Calculated properties

Q: What does DFT-PBE give for tetragonal ScAu2 (I4/mmm, No. 139)?
A: The average DOS within approximately ±0.2 eV of the Fermi level is 0.366 states/eV per atom and the average Fermi velocity is 5.694 10⁵ m/s.